As7B2Ga2In4N in Cm, monoclinic, far pair | SCAN+rVV10 (remark: doubtful: it includes the strain energy of another functional's geometry) | pairwise interaction energy ΔE_int (positive = repulsive) -0.175 eV
Cu4In4SSe7 in Imm2, orthorhombic | r²SCAN | strong optical absorption onset E_onset at 10 μm⁻¹ 1.559 eV | reflectance (589 nm) 27.23 % | optical constant n at 589 nm 2.888 | extinction coefficient κ (λ = 589 nm) 0.870 | optical constant n at 193 nm 1.854 | extinction coefficient κ (λ = 193 nm) 1.701
Li3PrSb2(10-10) slab in P-3m1, trigonal, 3.9 Å film | GGA-PBEsol | vacuum work function 3.08 eV
N6Zn in C2, monoclinic, C_N (site 6 of 8), 8.33% C | HSE (remark: doubtful) | cell parameter a 11.15 angstrom